- Al2InSc2N5 (Imm2, #44), Imm2-ordered, unlike-pair fraction 68%: PBEsol energy difference ΔE with respect to the Imm2 arrangement having 37% dissimilar-atom pairs 37.36 meV per atom